DFT results

- gas-phase reaction TaF4(NiPr2) → TaHF4 + iPrN=CMe2: ωB97M-V//PBE0-D3(BJ) (remark: not checked against measurements) reaction enthalpy at 298 K 193.0 kJ mol⁻¹, G(products) − G(reactants) at 298 K and 1 bar 135 kJ mol⁻¹, G(products) − G(reactants) at 500 K and 1 bar 95 kJ mol⁻¹, G(products) − G(reactants) at 700 K and 1 bar 55 kJ mol⁻¹
- gas-phase oxidative addition Ir(C2H4)(acac) + Si2H6 → Ir(C2H4)(SiH3)2(acac), acac: acetylacetonate: PW6B95-D3(BJ)//ωB97X-D3(BJ) (remark: the same calculation in ωB97M-V missed its lab check on transition metals' reaction enthalpies; the bond is only partly broken in the product) enthalpy of reaction at 298 K -269.3 kJ mol⁻¹
- gas-phase reaction MoO3 → MoO2 + O: PBE0-D3(BJ) (remark: not checked against measurements) reaction enthalpy at 298 K 557.2 kJ mol⁻¹, reaction entropy at 298 K and 1 bar 153 J/(mol K)
- gas-phase reaction HfI4 + Si(OH)3(Si(OH)3) → Hf(Si(OH)3)I3 + SiI(OH)3, second reactant: a molecular model of an oxygen vacancy, which is an Si-Si bond; surface modeled: silica: PW6B95-D3(BJ)//ωB97X-D3(BJ) (remark: not checked against measurements; the pair has a much lower bound form, so the molecule may stay on the site instead; the new group bends back onto the metal, which a surface may not allow) enthalpy of reaction at 298 K 82.5 kJ mol⁻¹
- the gas-phase reaction W((CH3)3CN)2(N(CH3)2)2 → W((CH3)3CN)2(CH3NCH2) + HN(CH3)2: r²SCAN-D4//PBE0-D3(BJ) (remark: not checked against measurements; a species has a lower, rearranged form) reaction enthalpy at 298 K 270.9 kJ mol⁻¹
- gas-phase reaction Si3H8 → Si2H6 + SiH2: PBE0-D3(BJ) (remark: not checked against measurements) reaction enthalpy at 298 K 252.2 kJ mol⁻¹, reaction entropy at 298 K and 1 bar 139 J/(mol K)
- gas-phase reaction Hf(NEtMe)(OMe)3 → Hf(NHMe)(OMe)3 + C2H4: PBE0-D3(BJ) (remark: not checked against measurements) reaction enthalpy at 298 K 97.1 kJ mol⁻¹, reaction entropy at 298 K and 1 bar 166 J/(mol K)
- the gas-phase reaction HF + SiH3OSiOSiH3 → SiHF(OSiH3)2, second reactant: a molecular model of a twofold Si, which is a silylene; surface modeled: silica: PBE0-D3(BJ)//ωB97X-D3(BJ) (remark: not checked against measurements) enthalpy of reaction at 298 K -298.3 kJ mol⁻¹
- gas-phase reaction GeMe4 + H2O → GeMe3(OH) + CH4: CCSD(T)//PBE0-D3(BJ) (remark: not checked against measurements) reaction enthalpy at 298 K -51.2 kJ mol⁻¹
- gas-phase protolysis WH2Cp2 + CH3OH → WH2(CH3O)Cp + CpH: PBE0-D3(BJ)//ωB97X-D3(BJ) (remark: the same calculation in ωB97M-V missed its lab check on transition metals' reaction enthalpies) enthalpy of reaction at 298 K 133.3 kJ mol⁻¹
- the gas-phase reaction As(NMe2)3 + NH3 → As(NH2)(NMe2)2 + HNMe2: CCSD(T)//PBE0-D3(BJ) (remark: not checked against measurements) reaction enthalpy at 298 K 12.2 kJ mol⁻¹
- the gas-phase reaction ZrCl3(NEt2) → ZrCl3(NHEt) + C2H4: PBE0-D3(BJ) (remark: not checked against measurements) reaction enthalpy at 298 K 98.1 kJ mol⁻¹, reaction entropy at 298 K and 1 bar 170 J/(mol K)
- gas-phase reaction between TaI5 and SiCl3 yielding TaI4 and SiCl3I by abstraction: PW6B95-D3(BJ)//ωB97X-D3(BJ) (remark: the same calculation in ωB97M-V missed its lab check on transition metals' reaction enthalpies; strong spin-orbit coupling is left out) enthalpy of reaction at 298 K -111.4 kJ mol⁻¹
- the gas-phase reaction Si(tBu)F3 → SiHF3 + Me2C=CH2: CCSD(T)//PBE0-D3(BJ) (remark: not checked against measurements) reaction enthalpy at 298 K 113.2 kJ mol⁻¹
- gas-phase reaction Hf(iPr)Cl3 → HfHCl3 + propene: r²SCAN-D4//PBE0-D3(BJ) (remark: not checked against measurements) reaction enthalpy at 298 K 129.7 kJ mol⁻¹
- the gas-phase reaction Te(NMe2)2 → TeH(NMe2) + MeN=CH2: r²SCAN-D4//PBE0-D3(BJ) (remark: not checked against measurements) reaction enthalpy at 298 K 72.9 kJ mol⁻¹
- gas-phase reaction Al(CH3CH(CH2)CH3)2(Me-amd) → AlH(CH3CH(CH2)CH3)(Me-amd) + CH3C(CH2)CH3, Me-amd: N,N'-dimethylacetamidinate: rev-vdW-DF2//PBE0-D3(BJ) (remark: not checked against measurements) reaction enthalpy at 298 K 92.0 kJ mol⁻¹
- vapor-phase ligand metathesis of RhCl3 with Al(CH3)3 giving Rh(CH3)Cl2 and Al(CH3)2Cl: CCSD(T)//ωB97X-D3(BJ) (remark: not checked against measurements; a ground state's spin is unsure; a large T1 diagnostic) enthalpy of reaction at 298 K -168.7 kJ mol⁻¹
- gas-phase ligand exchange Si(CH3)3(N(CH3)2) + AlH3 → SiH(CH3)3 + AlH2(N(CH3)2): PBE0-D3(BJ)//ωB97X-D3(BJ) (remark: not checked against measurements) enthalpy of reaction at 298 K -43.8 kJ mol⁻¹
- the gas-phase reaction TeH(NMe2) → TeH2 + MeN=CH2: ωB97M-V//PBE0-D3(BJ) (remark: not checked against measurements) reaction enthalpy at 298 K 40.0 kJ mol⁻¹, G(products) − G(reactants) at 298 K and 1 bar -7 kJ mol⁻¹, G(products) − G(reactants) at 500 K and 1 bar -39 kJ mol⁻¹, G(products) − G(reactants) at 700 K and 1 bar -70 kJ mol⁻¹
- gas-phase oxidative addition of N2H4 to RhCl(PF3)2 to form Rh(NH2)2Cl(PF3)2: PW6B95-D3(BJ)//ωB97X-D3(BJ) (remark: the same calculation in ωB97M-V missed its lab check on transition metals' reaction enthalpies; a species has a lower, rearranged form; the path may end in a higher isomer of the product; a species is a high-lying triplet, not what would really form) enthalpy of reaction at 298 K 0.8 kJ mol⁻¹
- gas-phase reaction Al(CH3)ClF → AlCl + CH3F: PBE0-D3(BJ) (remark: not checked against measurements) reaction enthalpy at 298 K 336.5 kJ mol⁻¹, reaction entropy at 298 K and 1 bar 119 J/(mol K)
- the gas-phase reaction Ta(CH3)3Cl2 → Ta(CH3)3Cl + Cl: rev-vdW-DF2//PBE0-D3(BJ) (remark: not checked against measurements) reaction enthalpy at 298 K 434.0 kJ mol⁻¹
- gas-phase reaction Hf(CH3O)(MeCp)2(CH3) + cyclo[OSiH2OSiH2] → Hf(OSiH2OSiH2CH3)(CH3O)(MeCp)2, second reactant: a molecular model of a siloxane ring of two Si; surface modeled: silica: r²SCAN-D4//ωB97X-D3(BJ) (remark: not checked against measurements) enthalpy of reaction at 298 K -217.6 kJ mol⁻¹